Simulation summary

Formula & Case & Theory & Remark & Result \\
\hline
a-SiO$_{2}$ slab with 4.1 surface OH per nm² & inhibitor layer of aniline (bound by aniline + OH* → C6H6N* + H2O), 1.45 nm² periodic slab model & ωB97M-V//r2SCAN+rVV10 & r2SCAN+rVV10 missed its lab check on layers' densities and losses; one patch of a glass that a learned potential made; the slab has a lower form; this layer may not form & differential adsorption reaction energy per molecule, 0 → 0.7 molecules/nm² (negative = exothermic) 0.01 eV; differential adsorption reaction energy per molecule, 0.7 → 1.4 molecules/nm² (negative = exothermic) 0.02 eV; differential adsorption reaction energy per molecule, 1.4 → 2.1 molecules/nm² (negative = exothermic) 0.03 eV; differential adsorption reaction energy per molecule, 2.1 → 2.8 molecules/nm² (negative = exothermic) 0.19 eV \\
pristine Mo(110) & inhibitor layer of trimethoxy(phenyl)silane (bound by SiPh(OMe)3 → SiC9H13O3* + ½ H2), 1.54 nm² periodic slab model & optB88-vdW//r2SCAN+rVV10 & r2SCAN+rVV10 missed its lab check on layers' densities and losses & differential adsorption reaction energy per molecule, 0 → 0.7 molecules/nm² (negative = exothermic) -3.69 eV; differential adsorption reaction energy per molecule, 0.7 → 1.3 molecules/nm² (negative = exothermic) -3.29 eV; differential adsorption reaction energy per molecule, 1.3 → 2 molecules/nm² (negative = exothermic) -1.13 eV \\
clean monoclinic HfO$_{2}$(-111) & ordered monolayer of the phosphonic acid C11H23O3P (R-PO(OH)2 → RPO3H* + H*, R = undec-10-enyl, H* on a surface anion) & BEEF-vdW on rev-vdW-DF2 geometries & not checked against measurements; a small difference, which magnifies errors; at one density or more, a proton has passed between the heads, so the equation gives their average form; at one density or more, protons moved, so the layer isn't quite the equation's product & reaction energy per additional molecule as coverage goes from 2.29 to 4.58 nm⁻² (negative if favourable) -1.4 eV \\
clean copper (111) surface & ordered monolayer of the carboxylic acid C13H23F3O2 (R-COOH → RCOO* + ½ H2, R = 12,12,12-trifluorododecyl) & BEEF-vdW on rev-vdW-DF2 geometries & not checked against measurements; a small difference, which magnifies errors & reaction energy per additional molecule as coverage goes from 3.04 to 3.64 nm⁻² (negative if favourable) -1.3 eV; reaction energy per additional molecule as coverage goes from 3.64 to 4.55 nm⁻² (negative if favourable) -0.7 eV \\
bare α-Al2O3(0001) & ordered monolayer of the carboxylic acid C7H6O2 (R-COOH → RCOO* + H*, R = phenyl, H* on a surface anion) & optB88-vdW on rev-vdW-DF2 geometries & not checked against measurements; a small difference, which magnifies errors & reaction energy per additional molecule as coverage goes from 2.56 to 3.41 nm⁻² (negative if favourable) -3.2 eV; reaction energy per additional molecule as coverage goes from 3.41 to 5.11 nm⁻² (negative if favourable) -2.4 eV \\
pristine W(110) & inhibitor layer of aniline (bound by aniline → C6H6N* + ½ H2), 1.48 nm² periodic slab model & r2SCAN+rVV10 & this method missed its lab check on layers' densities and losses; the full layer's count is a toss-up & differential adsorption reaction energy per molecule, 1.3 → 2 molecules/nm² (negative = exothermic) -2.76 eV; differential adsorption reaction energy per molecule, 2 → 2.7 molecules/nm² (negative = exothermic) -1.03 eV \\
pristine Ru(0001) & inhibitor layer of ethanol (bound by EtOH → C2H5O* + ½ H2), 1.57 nm² periodic slab model & rev-vdW-DF2//r2SCAN+rVV10 & r2SCAN+rVV10 missed its lab check on layers' densities and losses & differential adsorption reaction energy per molecule, 4.4 → 5.1 molecules/nm² (negative = exothermic) -0.30 eV; differential adsorption reaction energy per molecule, 5.1 → 5.7 molecules/nm² (negative = exothermic) -0.33 eV; differential adsorption reaction energy per molecule, 5.7 → 6.3 molecules/nm² (negative = exothermic) -0.11 eV \\
clean TiN(100) surface & inhibitor layer of butylsilane (bound by SiH3(nBu) → SiC4H11* + ½ H2), 1.78 nm² periodic slab model & r2SCAN+rVV10 & this method missed its lab check on layers' densities and losses & differential adsorption reaction energy per molecule, 0 → 0.6 molecules/nm² (negative = exothermic) -0.76 eV; differential adsorption reaction energy per molecule, 0.6 → 1.1 molecules/nm² (negative = exothermic) -0.89 eV; differential adsorption reaction energy per molecule, 1.1 → 1.7 molecules/nm² (negative = exothermic) -0.94 eV; differential adsorption reaction energy per molecule, 1.7 → 2.2 molecules/nm² (negative = exothermic) -0.83 eV \\